* Mg2Pt4Pd2B, slab model of the (101) surface, ~9 Å thick ({111} of the parent cubic lattice), outermost Mg replaced by Ag: PBEsol+DMFT largest long-lived d-shell local moment in the paramagnetic state 0.013 μ_B, maximum short-time (τ = 0) d-shell moment 0.680 μ_B, quasiparticle mass enhancement 1.005
* Ti3Cu4Si2 (P-62m), neutral antisite titanium on the copper sublattice (12-fold site), 27-atom supercell, referenced to the pure elements: PBEsol formation enthalpy 0.6 eV
* Ca3Mg4Y2 (P-3m1): PET-OMAD-S (machine-learned potential) C44 14.00 GPa, VRH Poisson's ratio 0.279, vL (polycrystal) 4.485 km/s, transverse acoustic velocity vT in polycrystalline form 2.485 km/s, Debye characteristic temperature from elastic data 267.1 K
* Y12In3Al (P4/mmm), thallium-on-indium substitution (site 2 of 2), substitution level 1/6: LDA (remark: doubtful: it includes the strain energy of another functional's geometry) substitution energy E_sub 0.2 eV
* RbScF2Cl2 (P4/mmm): PBEsol G_VRH 23.43 GPa, Young's modulus (Voigt–Reuss–Hill average) 59.81 GPa, C11 131.3 GPa, C12 13.42 GPa, C13 15.79 GPa, C33 66.79 GPa
* Mg2GeO4 (Fd-3m), bismuth-on-germanium substitution, substitution level 1/8: PBE0-1/3 theoretical electronic gap between occupied and empty levels 2.815 eV, total spin magnetic moment of the cell 1 μ_B, maximum local spin moment 0.180 μ_B
* Heusler HfCu2Al, gold-on-copper substitution, substitution level 1/16: HSE06 density of states N(E) averaged over approximately EF ± 0.4 eV 0.248 states/eV per atom
* YAuBi2 (P4/mmm), neutral Au vacancy, 32-atom cell: r2SCAN average outward displacement of the defect's nearest neighbors -0.013 Å, maximum host-atom displacement 0.292 Å
* Ir2S3(0 1 0) surface (Pbcn), slab thickness = 12.0 Å: vdW-DF2 conduction band minimum below the vacuum level 5.2 eV
* Pd7InSb2(1 0 0) surface (I4/mmm), slab thickness = 8.0 Å: SOGGA (remark: doubtful: it includes the strain energy of another functional's geometry) surface formation energy 1.3 J m-2
* Au4CuGa, (010) film, about 11 Å thick ({001} on the underlying tetragonal axes), with Pd for the outermost Au: HSEsol (remark: doubtful) density of states N(E) averaged over approximately EF ± 0.2 eV 0.386 states/eV per atom
* GdPtP, (11-20) film, about 10 Å thick, with La for the outermost Gd: PBEsol nearest-neighbor distance averaged over all atoms 2.556 Å, vertical height h between the lowest and highest atoms 8.498 Å, separation between a replacement atom and the closest atom in the rest of the thin film 2.998 Å